{"formula": "slab model of the orthorhombic Pca21 Hf0.5Zr0.5O2 (001) surface (free-standing, 6 cation layers)", "case": "P along c, Hf/Zr alternating planes, 1×2, +P face capped with 2 OH⁻ and −P face with 2 H⁺, 1×Zn_Hf and 1×V_O per 53 Å² cell, dopants in the topmost cation layer at the OH⁻-capped +P face", "xc": "one-shot HSE06 on r2SCAN+rVV10 orbitals and geometries", "remark": "not checked against measurements; the doped film is only metastable", "E_sol relative to wurtzite ZnO (taken up) and monoclinic HfO2 (given off) [eV per Zn]": 0.365}